Computed values

PBE0-D3(BJ)/SMD//B3LYP-D4 run on the aqueous cleavage of the Hf-N bond of Hf(OH)3-NHHf(OH)3 (a cluster model of the oxidised surface of a nitride of Hf) by H2O2 (keeping its O-O bond), 3 further explicit waters, etchant at 1 mol/L, a path on which the metal first binds the new group (remark: this method missed its lab check; the metal has fewer neighbors than in many solids, so may react far more easily than its film; the metal may hold too few waters; ωB97M-V's barriers on metals are below measured ones; forms with a further bridge, which can be much lower, were left out) finished: decadic logarithm of the Eyring–Polanyi rate per bond in s⁻¹ at 25 °C with etchant at 1 mol dm⁻³ = 1.7
RPBE run on Ti vacancy on Si/Ti-terminated C54 TiSi2(100), ideal bulk-terminated cut, axes labelled a < b < c (remark: the same calculation in r2SCAN missed its lab check on pure metals' adatoms; a lower path may exist; may depend on the cell's size; may not be converged with the cell's size; this ideal face wouldn't be stable in equilibrium) finished: E_m (∥ [0-11]) = 0.96 eV, migration energy in the [0-11] direction referenced to the lowest metastable state on the path = 0.64 eV